Cd3HgZn2Se6 [P3m1] | DFT-PBE | ΔE_f: -0.57 eV/atom
Al2O6PbZn [P-6m2, No. 187] | DFT-r2SCAN | ΔE_f: -1.63 eV/atom